Q: What does r2SCAN+rVV10 give for glassy Se39Ge27Te24As10 (remark: a learned potential made the glass)?
A: The mass per unit volume is 4.701 g/cm3, the Young's modulus (Y) is 18.8 GPa, the mean coordination number is 2.64, the mean bond length is 2.487 angstrom and the ΔE_form is -0.0773 eV per atom.

Q: What does r2SCAN+rVV10 give for glassy SnO2-ZnO-MgO (molar ratio 60:29:11) (remark: a learned potential made the glass)?
A: The mass per unit volume is 6.113 g/cm3, the Young's modulus (Y) is 121 GPa, the average number of nearest neighbors per cation is 5.35, the mean bond length is 2.047 angstrom and the ΔE_form is -1.82 eV per atom.

Task: estimate the r2SCAN+rVV10 result for glassy Bi2O3-TiO2-Ga2O3-TeO2 (molar ratio 9.6:14.7:3.4:72.3) (remark: a learned potential made the glass).
Answer: mass per unit volume 5.923 g/cm3, Young's modulus (Y) 50.2 GPa, average number of nearest neighbors per cation 4.57, mean bond length 2.039 angstrom and ΔE_form -1.49 eV per atom

Q: What does r2SCAN+rVV10 give for amorphous Al95Hf5 oxide (remark: a learned potential made the glass)?
A: The mass per unit volume is 3.628 g/cm3, the Young's modulus (Y) is 171 GPa, the average number of nearest neighbors per cation is 4.72, the mean bond length is 1.831 angstrom and the ΔE_form is -3.25 eV per atom.

Task: estimate the r²SCAN result for melt-quenched amorphous Zr54Ti21Fe18Ni7 (remark: a learned potential made the glass).
Answer: mass per unit volume 6.482 g/cm3, mean coordination number 12.4, mean bond length 2.999 angstrom and ΔE_form 0.0298 eV per atom

Task: estimate the r2SCAN+rVV10 result for glassy Sb43Se36Ge21 (remark: a learned potential made the glass).
Answer: mass per unit volume 5.400 g/cm3, Young's modulus (Y) 28.5 GPa, mean coordination number 2.94, mean bond length 2.653 angstrom and ΔE_form -0.0431 eV per atom

Task: estimate the r2SCAN+rVV10 result for amorphous Si89B6Ca5 oxynitride with 68% N (remark: a learned potential made the glass).
Answer: mass per unit volume 2.759 g/cm3, Young's modulus (Y) 171 GPa, average number of nearest neighbors per cation 4.05, mean bond length 1.763 angstrom and ΔE_form -1.60 eV per atom

Task: estimate the r2SCAN+rVV10 result for amorphous Sn58In36Al6 oxide (remark: a learned potential made the glass).
Answer: mass per unit volume 6.535 g/cm3, Young's modulus (Y) 120 GPa, average number of nearest neighbors per cation 5.81, mean bond length 2.088 angstrom and ΔE_form -1.84 eV per atom

Task: estimate the r²SCAN result for amorphous W68N19Zn13 (remark: a learned potential made the glass).
Answer: mass per unit volume 15.79 g/cm3, mean coordination number 10.9, mean bond length 2.740 angstrom and ΔE_form 0.214 eV per atom

Q: What does r2SCAN+rVV10 give for glassy Hf0.62Zr0.38O1.77N0.15 (remark: a learned potential made the glass)?
A: The mass per unit volume is 8.118 g/cm3, the Young's modulus (Y) is 148 GPa, the average number of nearest neighbors per cation is 6.46, the mean bond length is 2.124 angstrom and the ΔE_form is -3.52 eV per atom.

Task: estimate the r²SCAN result for melt-quenched amorphous Fe62B26Nb12 (remark: a learned potential made the glass).
Answer: mass per unit volume 7.421 g/cm3, mean coordination number 11.9, mean bond length 2.493 angstrom and ΔE_form -0.0296 eV per atom

Task: estimate the r2SCAN+rVV10 result for glassy ZrO2-Al2O3 (molar ratio 75:25) (remark: a learned potential made the glass).
Answer: mass per unit volume 4.730 g/cm3, Young's modulus (Y) 153 GPa, average number of nearest neighbors per cation 5.78, mean bond length 2.033 angstrom and ΔE_form -3.50 eV per atom

Q: What does r2SCAN+rVV10 give for glassy SnO2-GeO2 (molar ratio 71:29) (remark: a learned potential made the glass)?
A: The mass per unit volume is 5.876 g/cm3, the Young's modulus (Y) is 104 GPa, the average number of nearest neighbors per cation is 5.44, the mean bond length is 1.999 angstrom and the ΔE_form is -1.70 eV per atom.

Q: What does r2SCAN+rVV10 give for glassy Te62Sb16Ge15Se7 (remark: a learned potential made the glass)?
A: The mass per unit volume is 5.604 g/cm3, the Young's modulus (Y) is 21.5 GPa, the mean coordination number is 2.61, the mean bond length is 2.762 angstrom and the ΔE_form is 0.0169 eV per atom.

Q: What does r²SCAN give for amorphous Co56B18P18Fe8 (remark: a learned potential made the glass)?
A: The mass per unit volume is 7.471 g/cm3, the mean coordination number is 11.2, the mean bond length is 2.382 angstrom and the ΔE_form is -0.138 eV per atom.

Task: estimate the r2SCAN+rVV10 result for amorphous Ga39In39Zn22 oxide (remark: a learned potential made the glass).
Answer: mass per unit volume 5.984 g/cm3, Young's modulus (Y) 104 GPa, average number of nearest neighbors per cation 4.87, mean bond length 2.025 angstrom and ΔE_form -1.83 eV per atom

Task: estimate the r2SCAN+rVV10 result for glassy SiO2-MgO (molar ratio 57:43) (remark: a learned potential made the glass).
Answer: mass per unit volume 2.671 g/cm3, Young's modulus (Y) 90.1 GPa, average number of nearest neighbors per cation 4.32, mean bond length 1.814 angstrom and ΔE_form -2.98 eV per atom

Task: estimate the r2SCAN+rVV10 result for glassy Si0.64Y0.31Ca0.05O0.58N0.81 (remark: a learned potential made the glass).
Answer: mass per unit volume 3.714 g/cm3, Young's modulus (Y) 141 GPa, average number of nearest neighbors per cation 4.83, mean bond length 2.031 angstrom and ΔE_form -2.14 eV per atom

Q: What does r2SCAN+rVV10 give for glassy Ge36Te31Si17Sb16 (remark: a learned potential made the glass)?
A: The mass per unit volume is 5.087 g/cm3, the Young's modulus (Y) is 39.0 GPa, the mean coordination number is 3.26, the mean bond length is 2.593 angstrom and the ΔE_form is 0.102 eV per atom.

Q: What does a learned potential give for glassy SiO2-MgO (molar ratio 54:46)?
A: The density (d) is 2.578 g/cm3, the total atomic number density is 77.36 atoms/nm³ and the coordination number averaged over all cations is 4.332.

Task: estimate the a learned potential result for glassy Si0.84Sr0.16O1.27N0.38.
Answer: density (d) 2.848 g/cm3, total atomic number density 71.89 atoms/nm³ and coordination number averaged over all cations 4.456

Task: estimate the r2SCAN+rVV10 result for glassy Se74Ga26 (remark: a learned potential made the glass).
Answer: mass per unit volume 4.555 g/cm3, Young's modulus (Y) 22.0 GPa, mean coordination number 2.74, mean bond length 2.411 angstrom and ΔE_form -0.339 eV per atom

Task: estimate the r2SCAN+rVV10 result for zirconium aluminum scandium oxynitride glass (Al/(Zr+Al+Sc) = 0.17, Sc/(Zr+Al+Sc) = 0.15, N/(N+O) = 0.3) (remark: a learned potential made the glass).
Answer: mass per unit volume 4.950 g/cm3, Young's modulus (Y) 145 GPa, average number of nearest neighbors per cation 5.70, mean bond length 2.104 angstrom and ΔE_form -2.97 eV per atom

Q: What does r2SCAN+rVV10 give for glassy Zr0.41Hf0.23Y0.2Al0.16O1.01N0.54 (remark: a learned potential made the glass)?
A: The mass per unit volume is 6.320 g/cm3, the Young's modulus (Y) is 144 GPa, the average number of nearest neighbors per cation is 5.83, the mean bond length is 2.147 angstrom and the ΔE_form is -2.91 eV per atom.